Task: estimate the RPBE result for Nb diffusion along the (11-22)[1-100] symmetric tilt grain boundary in hcp Ru (remark: the same calculation in r2SCAN missed its lab check).
Answer: [1-100] diffusion activation energy, migration plus any defect formation 3.93 eV, [11-2-3] diffusion activation energy, migration plus any defect formation 3.42 eV, activation energy in the easiest direction minus the bulk value -1.30 eV and minimum Q_gb plus segregation energy, relative to lattice diffusion -1.62 eV

Q: What does r²SCAN give for Al diffusion along the Σ5 (001) twist grain boundary in bcc Mo (remark: this method missed its lab check)?
A: The [310] diffusion activation energy, migration plus any defect formation is 2.55 eV, the [-130] diffusion activation energy, migration plus any defect formation is 2.55 eV, the activation energy in the easiest direction minus the bulk value is -1.90 eV and the minimum Q_gb plus segregation energy, relative to lattice diffusion is -2.18 eV.

Task: estimate the RPBE result for P diffusion along the coincidence interface of Ru(0001) with Si-terminated 3C-SiC(111) (commensurate 4:3 interface supercell, rotated 30°, SiC strained 1.4%/1.4%) (remark: the same calculation in r2SCAN missed its lab check; an idealized interface).
Answer: [2-1-10] diffusion activation energy, migration plus any defect formation 2.27 eV, [01-10] diffusion activation energy, migration plus any defect formation 2.27 eV, activation energy in the easiest direction minus the bulk value -1.08 eV and minimum Q_gb plus segregation energy, relative to lattice diffusion -2.02 eV

Task: estimate the r²SCAN result for Co diffusion along the Σ3 (111)[1-10] symmetric tilt grain boundary in fcc Cu (remark: this method missed its lab check).
Answer: [1-10] diffusion activation energy, migration plus any defect formation 1.99 eV, [11-2] diffusion activation energy, migration plus any defect formation 1.99 eV, activation energy in the easiest direction minus the bulk value 0.01 eV and minimum Q_gb plus segregation energy, relative to lattice diffusion 0.01 eV

Task: estimate the GGA-PBEsol result for Ta self-diffusion along the Σ11 (332)[1-10] symmetric tilt grain boundary in bcc Ta (remark: the same calculation in r2SCAN missed its lab check).
Answer: [1-10] diffusion activation energy, migration plus any defect formation 2.79 eV, [11-3] diffusion activation energy, migration plus any defect formation 2.20 eV and activation energy in the easiest direction minus the bulk value -1.64 eV